Computed values

formula	case	functional	remark	isotropic ⁹¹Zr hyperfine coupling a [MHz]
monoclinic zirconium dioxide	calcium-titanium pair (Ca_Zr–Ti_Zr), charge -1, spin 1/2, about C1 symmetry, nucleus: Zr with 7 O at 1.99 to 2.35 Å, 2.19 Å from the atom with the most spin	PBEsol on HSE06 geometries	this charge is never the stable one; the isotropic part is numerically unsure by about 3 MHz; the isotropic part lacks core polarization	8.85